DFT results

## α-cristobalite SiO2(101) with 4.9 single silanols per nm², those unreacted O-H bonds that were held in place (2 per cell) around the step O-HfCl3* + glycol → O-HfCl2(OCH2CH2OH)* + HCl (earlier: HfCl4 binds at O-H and loses Cl as HCl), 1.6 nm² cell
finite-field PBEsol results
remark: not checked against measurements; another conformer than in r2SCAN+rVV10; the product may have lower forms; each bond is taken as a local mode
total integrated IR intensity of their stretching bands after the step (out-of-plane polarization): 22 km/mol